r2SCAN meta-GGA predicts that the vacancy-F pair (VO–FO) in baddeleyite-type HfO<sub>2</sub> (lowest-energy structure taken separately for each charge) (remark: its two charges lie on unlike sites or axes; not checked against measurements) has a transition level above valence band (+1/0) of 4.16 eV, a pressure coefficient of the transition level's height above the valence band (+1/0) of 8 meV/GPa and a pressure coefficient of the transition level's depth below the conduction band (+1/0) of -3 meV/GPa.
DD-r²SCAN predicts that Cl at the C position (ClC) in 4H-SiC (lowest-energy structure taken separately for each charge) (remark: the spin is unsure; not checked against measurements) has a transition level above valence band (+2/+1) of 2.34 eV, a pressure coefficient of the transition level's height above the valence band (+2/+1) of 4 meV/GPa and a pressure coefficient of the transition level's depth below the conduction band (+2/+1) of -1 meV/GPa.